{"formula": "gas-phase formation of TiH(CH3)Cl2 and SiCl(CH3)3 from Ti(CH3)Cl3 and SiH(CH3)3 via ligand exchange", "xc": "PBE0-D3(BJ)//ωB97X-D3(BJ)", "remark": "not checked against measurements", "reaction enthalpy at 298 K [kJ/mol]": 78.3}
{"formula": "gas-phase oxidative addition Ir(hfac)(CO) + HCl → IrH(hfac)Cl(CO)", "case": "hfac: hexafluoroacetylacetonate", "xc": "PBE0-D3(BJ)//ωB97X-D3(BJ)", "remark": "the same calculation in ωB97M-V missed its lab check on transition metals' reaction enthalpies", "reaction enthalpy at 298 K [kJ/mol]": -198.2}
{"formula": "vapor-phase ligand redistribution RhCl3 + Al(N(CH3)2)3 → Rh(N(CH3)2)Cl2 + Al(N(CH3)2)2Cl", "xc": "PBE0-D3(BJ)//ωB97X-D3(BJ)", "remark": "not checked against measurements; a ground state's spin is unsure", "reaction enthalpy at 298 K [kJ/mol]": -137.8}
{"formula": "gas-phase abstraction Ir(Me-amd)(CO)2 + Cl → Ir(CH3NC(CH3)NCH2)(CO)2 + HCl", "case": "Me-amd: N,N'-dimethylacetamidinate", "xc": "PBE0-D3(BJ)//ωB97X-D3(BJ)", "remark": "the same calculation in ωB97M-V missed its lab check on transition metals' reaction enthalpies", "reaction enthalpy at 298 K [kJ/mol]": -69.6}
{"formula": "protonolysis reaction WO(OH)Cl3(g) + H2O(g) → WO(OH)2Cl2(g) + HCl(g)", "xc": "ωB97M-V//ωB97X-D3(BJ)", "remark": "this method missed its lab check on transition metals' reaction enthalpies", "reaction enthalpy at 298 K [kJ/mol]": -9.2, "Gibbs energy of reaction at 100 °C and 1 bar [kJ/mol]": -6.0, "Gibbs energy of reaction at 200 °C and 1 bar [kJ/mol]": -5.6, "Gibbs energy of reaction at 300 °C and 1 bar [kJ/mol]": -5.4, "Gibbs energy of reaction at 400 °C and 1 bar [kJ/mol]": -5.3}
{"formula": "protonolysis reaction TaH(CH3)3Cl(g) + H2(g) → TaH2(CH3)3(g) + HCl(g)", "xc": "CCSD(T)//ωB97X-D3(BJ)", "remark": "the same calculation in ωB97M-V missed its lab check on transition metals' reaction enthalpies", "reaction enthalpy at 298 K [kJ/mol]": 171.7}
{"formula": "gas-phase formation of RuOClF3 and SiCl3F from RuOF4 and SiCl4 via ligand exchange", "xc": "PBE0-D3(BJ)//ωB97X-D3(BJ)", "remark": "not checked against measurements", "reaction enthalpy at 298 K [kJ/mol]": -88.2}
{"formula": "the gas-phase abstraction Sc(acac)3 + CH3 → Sc(CH3C(O)CHC(CH2)O)(acac)2 + CH4", "case": "acac: acetylacetonate", "xc": "ωB97M-V//ωB97X-D3(BJ)", "remark": "this method missed its lab check on transition metals' reaction enthalpies", "reaction enthalpy at 298 K [kJ/mol]": -44.1, "Gibbs energy of reaction at 100 °C and 1 bar [kJ/mol]": -45.6, "Gibbs energy of reaction at 200 °C and 1 bar [kJ/mol]": -46.0, "Gibbs energy of reaction at 300 °C and 1 bar [kJ/mol]": -46.4, "Gibbs energy of reaction at 400 °C and 1 bar [kJ/mol]": -46.8}
{"formula": "protonolysis reaction TaI5(g) + CH3CH2OH(g) → Ta(CH3CH2O)I4(g) + HI(g)", "xc": "PW6B95-D3(BJ)//ωB97X-D3(BJ)", "remark": "the same calculation in ωB97M-V missed its lab check on transition metals' reaction enthalpies", "reaction enthalpy at 298 K [kJ/mol]": -49.0}
{"formula": "oxidative addition reaction Pt(CH3)2(CO)2 + CH3CH2I → Pt(C2H5)(CH3)2I(CO)2 in the gas phase", "xc": "ωB97M-V//ωB97X-D3(BJ)", "remark": "this method missed its lab check on transition metals' reaction enthalpies", "reaction enthalpy at 298 K [kJ/mol]": -6.9, "Gibbs energy of reaction at 100 °C and 1 bar [kJ/mol]": 62.2, "Gibbs energy of reaction at 200 °C and 1 bar [kJ/mol]": 81.2, "Gibbs energy of reaction at 300 °C and 1 bar [kJ/mol]": 100.1, "Gibbs energy of reaction at 400 °C and 1 bar [kJ/mol]": 119.0}
{"formula": "gas-phase formation of NbH2F3 and BH2F from NbHF4 and BH3 via ligand exchange", "xc": "r2SCAN-D4//ωB97X-D3(BJ)", "remark": "not checked against measurements", "reaction enthalpy at 298 K [kJ/mol]": 32.0}
{"formula": "the gas-phase ligand exchange SiHBr3 + AlH3 → SiH2Br2 + AlH2Br", "xc": "PBE0-D3(BJ)//ωB97X-D3(BJ)", "remark": "not checked against measurements", "reaction enthalpy at 298 K [kJ/mol]": -75.4}